{"compound": "rhombohedral Li3Hf4As5", "space_group": "R-3m", "system": "no spin", "method": "r2SCAN", "cell volume per atom [Å³ per atom]": 17.6}
{"compound": "triclinic P8O17", "space_group": "P1", "method": "r²SCAN+D4", "cell volume per atom [Å³ per atom]": 13.5}
{"compound": "RbFeF5", "space_group": "Cm", "method": "r²SCAN+U", "cell volume per atom [Å³ per atom]": 17.7}
{"compound": "rhombohedral Zr8H9", "space_group": "R32", "method": "r2SCAN", "cell volume per atom [Å³ per atom]": 12.1}
{"compound": "Sc2Mn3Rh", "space_group": "R-3m", "method": "r2SCAN", "cell volume per atom [Å³ per atom]": 16.4}
{"compound": "orthorhombic AuPO3", "space_group": "Ima2", "method": "HSE06", "cell volume per atom [Å³ per atom]": 20.9}
{"compound": "monoclinic TaPtSi", "space_group": "P2_1/m", "method": "PBE", "cell volume per atom [Å³ per atom]": 15.4}
{"compound": "trigonal palladium metaarsenate", "space_group": "P-31m", "method": "r²SCANh", "cell volume per atom [Å³ per atom]": 10.5}
{"compound": "tetragonal ScZrCuZn", "space_group": "P4/nmm", "method": "PBEsol", "cell volume per atom [Å³ per atom]": 17.3}
{"compound": "hexagonal BaInAl", "space_group": "P-6m2", "method": "r2SCAN", "cell volume per atom [Å³ per atom]": 33.8}
{"compound": "orthorhombic Ca2VO4", "space_group": "Cmce", "system": "no spin", "method": "r2SCAN", "cell volume per atom [Å³ per atom]": 11.8}
{"compound": "orthorhombic SmMoO3", "space_group": "Pnma", "method": "r²SCAN+U", "cell volume per atom [Å³ per atom]": 12.8}